First-principles data

When the reaction 5 Ti(CH3)2Cp2(g) + 12 SiHCl3(g) → Ti5Si3(s) + 9 SiCl4(g) + 10 CpH(g) + 5 C2H4(g) + 6 H2(g) is calculated with RPBE//rev-vdW-DF2 (remark: this method missed its lab check, putting depositions too far uphill), the reaction energy without zero-point or thermal corrections is 5.40 eV, the Δ$_{r}$G at 200 °C, p$_{i}$ = 1 bar for every gas is -3.54 eV, the Δ$_{r}$G at 300 °C, p$_{i}$ = 1 bar for every gas is -5.23 eV and the Δ$_{r}$G at 400 °C, p$_{i}$ = 1 bar for every gas is -6.89 eV. We ran rev-vdW-DF2 on the band of the antisymmetric Ge-O stretch of OH bonded to Ge (mixed with the Ge-O stretch of O bonded to Ge and Hf; torsion of OH bonded to Ge; one mode per cell) at the reacting site after the step Ge-O-H* + Hf(NMe2)4 → Ge-O-Hf(NMe2)3* + HNMe2 (earlier: GeCl4 binds at O-H and loses Cl as HCl, then H2O replaces the grafted group's Cl with OH, releasing HCl (three times)) on α-cristobalite SiO2(101) with 4.9 single silanols per nm² (1.6 nm² cell) (remark: the product may have lower forms) and found that its average interatomic distance in the bonds that stretch is 1.760 angstrom. We ran DD-RSH-CAM on substitutional vanadium on the Ti site in rhombohedral BaTiO$_{3}$ (remark: the carriers may be the host's own; a charge may not be stable; a further charge may be stable; this method missed its lab check) and found that its lowest charge state that is stable is -3 e. We ran rev-vdW-DF2 on the band of the antisymmetric Si-C stretch of CH3 bonded to Si (mixed with the Al-O stretch of OH bonded to two Al; rock of CH3 bonded to Si; 2 modes per cell) at the reacting site before the step O-SiMe3* + AlMe3 → O-AlMe2* + SiMe4 (earlier: SiMe3(NMe2) binds at O-H and loses NMe2 as HNMe2) on (0001)-oriented α-Al$_{2}$O$_{3}$ with a hydroxylated surface (15.3 bridging OH sites/nm²) (in-plane cell area of 1.4 nm²) (remark: such values missed their lab check in r2SCAN+rVV10) and found that its intensity-weighted harmonic frequency ΣI_iω_i/ΣI_i is 648 cm⁻¹. We ran HSE06 + transition-state theory with a kT/h prefactor on Ge dangling-bond defect of the Ge_2O≡Ge type near the interface of Al$_{2}$O$_{3}$ on Ge(001) (0.9 Å into the Ge from interface 1, the upper (001) face of Ge against Al2O3, total charge -1, reaction: Ge-H + H in a bond of the channel → bare Ge + H2) (remark: one path at one site in one model; not checked against measurements) and found that its zero-point-corrected log10 of the reverse reaction rate in s⁻¹ at 125 °C is -7.1 and its zero-point-corrected log10 of the reverse reaction rate in s⁻¹ at 400 °C is 1.3. We ran hybrid DFT (HSE06) on the $\mathrm{Sn_{Si}}$–$\mathrm{Se_{Si}}$ complex in Si (ground-state structure at each charge state q) and found that its P$_{min}$ (q = +1, E$_{F}$ at VBM), lowest principal value of the elastic dipole tensor P$_{ij}$ (P > 0 for expansion) is 7.7 eV, its intermediate principal value of the elastic dipole tensor (positive = expansive) for charge state +1, Fermi level at the VBM is 11.0 eV and its highest principal component of the elastic dipole tensor, P$_{max}$ (charge state +1, Fermi level at the valence band maximum, positive for expansion of the host) is 11.0 eV. When the $\mathrm{Mg_{Al}}$–$\mathrm{Be_{Al}}$ complex in AlN (charge 0, spin 1, about C1 symmetry, nucleus: N with 1 Be at 1.70 Å, 2 Al at 1.92 to 1.95 Å and 1 Mg at 2.21 Å, 3.22 Å from the atom with the most spin) is calculated with hybrid DFT (HSE06), the ¹⁴N Fermi contact hyperfine constant is 9.98 MHz, the ¹⁴N anisotropic hyperfine constant b (A∥ = a + 2b) is 16.6 MHz, the e²Qq/h (¹⁴N) is 5.47 MHz, the electric field gradient asymmetry parameter is 0.06, the Voronoi spin population of the atom is 0.738 electrons and the s-orbital spin population in the atom's PAW sphere is 0.017 electrons. We ran rev-vdW-DF2 on the OCHCHCO/Rh(100) adsorption system (remark: this method missed its lab check) and found that its ΔE$_{ads}$ (negative for stable adsorption) is -2.95 eV and its formation energy relative to H$_{2}$O(g), CH$_{4}$(g) and H$_{2}$(g) is 3.04 eV. We ran DFT (PBEsol) on In diffusion along the coincidence interface of Ir(111) with Ti-terminated TiN(111) (matched at 16:13 surface cells, rotated by 13.9°, TiN strained by 0.8% and 0.8%) (remark: the same calculation in r2SCAN missed its lab check; an idealized interface; metastable, as the host can rebuild around the defect) and found that its activation energy for diffusion along [-101] (including any defect formation energy) is 3.81 eV, its activation energy for diffusion along [1-21] (including any defect formation energy) is 3.81 eV, its change in diffusion activation energy from bulk to boundary (direction of lowest activation energy) is -0.47 eV and its Q$_{gb}$ − Q$_{v}$ + E$_{seg}$ (minimum over directions, E$_{seg}$ < 0 for segregation) is -0.86 eV. When the $\mathrm{Li_{i}}$–$\mathrm{Zn_{Ga}}$ complex in GaN (charge 0, atom: Zn with 4 N at 1.93 to 2.11 Å and 1 Li at 2.24 Å, part of the defect) is calculated with HSE06 ΔSCF on r2SCAN geometries (remark: such values missed their lab check, which had only other elements), the Zn 2p core-level binding energy shift relative to substitutional Zn on the Ga site in charge state -1 is 0.81 eV. When crystalline silicon (Fd-3m) with 3.9×10²⁰ cm⁻³ of beryllium impurities occupying 0.781% of the lattice sites (neutral dopants in a periodic supercell, undoped r2SCAN lattice parameters, without SOC) is calculated with TASK on r2SCAN geometries (remark: not checked against measurements), the distance of E$_{F}$ below the VB edge (undoped host, equal number of holes, jellium countercharge) is 0.290 eV. When monolayer In$_{2}$Se$_{3}$ with the α-In$_{2}$Se$_{3}$-type structure (in a form with sixfold metals and the middle anion off-centre, on the polar form's lattice) is calculated with r2SCAN+rVV10 (remark: not checked against measurements), the total energy minus that of the polar structure is 11.65 meV per 5-atom cell. We ran rev-vdW-DF2 on CH$_{2}$OH(ads) on PF$_{3}$-precovered Mo(110) with a PF$_{3}$ areal density of 3.6 × 10^14 cm⁻² (in-plane cell area 1.12 nm²) and found that its Bader charge on the adsorbate (net) is -0.41 e, its work-function difference between the surface with and without the adsorbate is -0.10 eV and its highest harmonic wavenumber of the adsorbate is 3532 cm⁻¹. We ran r2SCAN+rVV10//rev-vdW-DF2 on solid Cr(C17H23)2 (C17H23 has SMILES CC(C)(C)c1c[c-](C(C)(C)C)c2ccccc12) (molecular crystal, space group P21/c, Z = 4 in the primitive cell) (remark: the same calculation in rev-vdW-DF2 missed its lab check on differences between like compounds) and found that its E$_{sub}$ (no ZPE or thermal corrections) is 163.3 kJ/mol and its sublimation enthalpy at 298 K, estimated as the static lattice energy magnitude minus 2RT is 158.4 kJ/mol. We ran PBEsol on rescaled r2SCAN geometries on Cl trapped at a vacancy of Mo in MoSi$_{2}$ (I4/mmm) (Cl coordinated by 5 Si, vacancy formation energy included, Cl from HCl releasing H$_{2}$, removed Mo referenced to elemental Mo) (remark: not checked against measurements; vacancy energies converge slowly with the cell's size in this crystal) and found that its E$_{sol}$ (no ZPE) is 6.81 eV and its ZPE-corrected solution energy (ZPE from r2SCAN) is 6.82 eV. When $\mathrm{N_{O}}$ in rhombohedral LaAlO$_{3}$ (total magnetic moment 1 μB for q = +2 and 2 μB for q = +1, metastable configuration at q = +1) is calculated with hybrid DFT (HSE06) (remark: one charge is never the lowest (negative U); a lower electronic state was found; such values missed their lab check), the E(q = +2, R$_{eq}$ of q = +1) − E(q = +2, R$_{eq}$ of q = +2) is 1.51 eV, the Huang–Rhys factor for lattice relaxation after the charge-state change +1 → +2, evaluated in charge state +2 is 57, the energy of the effective phonon mode at charge +2, 1D configuration coordinate for the +2/+1 transition is 22 meV, the energy of the effective phonon mode at charge +1, 1D configuration coordinate for the +2/+1 transition is 22 meV and the 0 K emission peak width (FWHM) for capture of a VBM hole by the +1 charge state is 0.52 eV.